Computed values

According to ωB97M-V/C-PCM//B3LYP-D4, the aqueous reaction H2O + H4O7Si4 (SMILES O[Si]12O[SiH]3O[SiH](O[SiH](O3)O1)O2) → H6O8Si4 (SMILES O[SiH]1O[SiH]2O[SiH](O1)O[Si](O)(O)O2) (undissociated molecules at 1 mol/L in pure water, no explicit solvent) (remark: checked against only a few measurements) has a ΔG at 25 °C of -47.3 kJ/mol.
At the detailed balance with unit sticking on rev-vdW-DF2 level, SiH3OH adsorbed on Si-terminated Mo3Si(110) (remark: this method missed its lab check on binding energies) shows a lg(k_des/s⁻¹) at T = 200 °C of 1.3, a lg(k_des/s⁻¹) at T = 300 °C of 4.1 and a lg(k_des/s⁻¹) at T = 400 °C of 6.1.
According to r2SCAN+rVV10, an isolated slab with 6 metal-atom layers built from bulk ferroelectric Pca21 HfO₂ in the (001) orientation (polar axis [001], 1×2 slab with 2 OH⁻ added to the positively poled face and 2 H⁺ to the negatively poled face, 1 Hf replaced by Mg and 1 O removed per 52 Å² cell, Mg in the outermost cation layer of the negatively poled face) (remark: not checked against measurements; sensitive to the arrangement of H) has a change in vacuum-level discontinuity on dopant incorporation (surface with positive polarization charge minus surface with negative polarization charge) of -0.11 eV.
At the rev-vdW-DF2//r2SCAN+rVV10 level, the reaction Zr* + Htfac(g) → Zr(tfac)* + H* (on O) (tfac = trifluoroacetylacetonate) at a top Zr atom (originally bonded to 6 O) on m-ZrO₂(-111), clean surface (surface area of 1.33 nm² per cell) (remark: not checked against measurements) shows a reaction energy of ligand uptake of -2.34 eV.
According to r2SCAN ΔSCF on r2SCAN+rVV10 geometries, a surface Al atom (bonded to 2 F and 3 O, and to O of the adsorbate; 0.8 Å below the adsorbate-free surface's top heavy atom; one of 2 alike) beside reacted atomic O (turned into FO (with F from the slab, on Al)) on fluorinated (0001) surface of α-Al₂O₃ with a bridging F density of 15.3 nm⁻² (surface concentration Γ = 0.73 nm⁻²) (remark: its lab check passed, but had no case like this; its calibration, in a metal, may not carry over; other products may be lower) has an Al 2p3/2 BE (vs. E_vac of the adsorbate-free surface, one-point calibration to experiment) of 81.55 eV.
At the DD-PBE0 level, an O vacancy holding two H in amorphous Ga-Zn oxide (Ga:Zn = 5:1) (mean over sites) (remark: a learned potential made the glass; not checked against measurements) shows a H incorporation energy per atom in the vacancy, referenced to H₂ gas, charge 0 when empty and 0 when filled, Fermi level at the CBM (negative is favorable) of 0.23 eV and a H incorporation energy per atom in the vacancy, referenced to H₂ gas, charge +2 when empty and 0 when filled, Fermi level at the CBM (negative is favorable) of -0.92 eV.
According to LAK on r2SCAN geometries, a Ga atom (bonded to 4 O at 1.83 to 1.87 Å) in amorphous InGaZnO₄ quenched at 3 K/ps (quenched, defect-free, sample ID 2) (remark: such values missed their lab check; a learned potential made the glass) has a ⁷¹Ga quadrupole coupling constant (C_Q) of 9.7 MHz.
At the rev-vdW-DF2 level, scission of surface-bound NH₂NH into surface-bound NH₂ and NH on Mo(111) (remark: this method missed its lab check) shows an activation energy (E_a) relative to the adsorbed reactant state of 0.35 eV.
At the r2SCAN+rVV10 level, Ga-doped wurtzite AlN with Ga on 83.3% of cation sites (zero stress, one Ga₄₀Al₈N₄₈ special quasirandom structure (SQS)) shows an effective coordination number (ECN) of Ga of 4.0, a mean Ga bond length of 1.943 angstrom, an effective coordination number (ECN) of Al of 4.0, a mean Al bond length of 1.894 angstrom, an effective coordination number (ECN) of N of 4.0 and a mean N bond length of 1.934 angstrom.
According to RPBE//r2SCAN+rVV10, the reaction Cl* + H* → HCl(g) (recombinative desorption) at two neighbouring top atoms (C-Cl and C-H) on 4H-SiC(000-1) that is otherwise covered with H (A = 0.98 nm² per surface cell) (remark: r2SCAN+rVV10 missed its lab check on barriers; the saddle may be that of another motion) has an energetic span of the reaction path, desorption included (largest rise from any state to a later one) of 3.09 eV.
According to rev-vdW-DF2, the reaction SiBrI2* → SiBrI* + I* on Si-terminated NbSi2(10-12) has a TS Si···I distance (bond cleavage) of 3.27 angstrom, an absolute value of the transition-state imaginary frequency, frozen slab of 45 cm⁻¹, a net Bader charge of the adsorbate at the transition state of -0.52 e and a change in forward activation energy on including zero-point energy of -0.01 eV.
According to r2SCAN+rVV10, SiH₄ on freestanding 1L-WS₂ (intact molecule, surface coverage 0.72 nm^-2) has a closest-contact distance between adsorbate Si and surface S atoms not bonded to each other of 3.46 angstrom and a largest Si-H bond length change upon adsorption of 0.002 angstrom.
According to rev-vdW-DF2, the reaction TiCl4(g) + 5/2 SiH4(g) → TiSi2(s) + 1/2 SiCl2(g) + 7/2 H2(g) + 3 HCl(g) (remark: this method missed its lab check, putting depositions too far uphill) has a reaction energy without zero-point or thermal corrections of 2.62 eV, a Δ_rG at 200 °C, p_i = 1 bar for every gas of 0.56 eV, a Δ_rG at 300 °C, p_i = 1 bar for every gas of 0.17 eV and a Δ_rG at 400 °C, p_i = 1 bar for every gas of -0.24 eV.
At the r2SCAN on r2SCAN+rVV10 geometries level, the reaction Si-O + HF → Si-F + H-O of one molecule with one Si-O bond in Si₂₇C₁₈O₄₅H₅₄ supercell representing low-k OSG (SiCOH) with 2 terminal methyls per 3 Si (single typical site: bond length 1.63 Å, Si under attack with 3 O and 1 C neighbors, departing O with 2 Si neighbors and a bond angle of 148°) (remark: not checked against measurements; the glass is a bond-switching model) shows a relative energy ΔE of the reactant complex (free gas + empty glass = 0) of 0.36 eV.
According to LC-ωPBE-D3(BJ)/SMD//B3LYP-D4, the splitting of Si(OH)₂F-OSi(OH)₃ (model cluster for SiO₂) at its Si–O bond by aqueous HF with two etchant molecules taking part (3 additional explicit water molecules, 1 M preassociated etchant, associative pathway) (remark: this method missed its lab check) has a ΔG‡ at 25 °C (maximum rise in G from the reactants or any prior minimum) of 45.7 kJ/mol and a log10(k_Eyring/s⁻¹) per bond at 25 °C with 1 mol/L pre-associated etchant of 4.8.
At the RPBE on r2SCAN geometries level, Hf_Pt at the (111) intrinsic stacking fault in Pt (No. 225) (remark: not checked against measurements) shows a ΔE_seg (site adjacent to the fault plane, nearest position, negative = segregation favored) of -0.116 eV and an E_seg at the most stable site near the fault, negative for binding of -0.116 eV.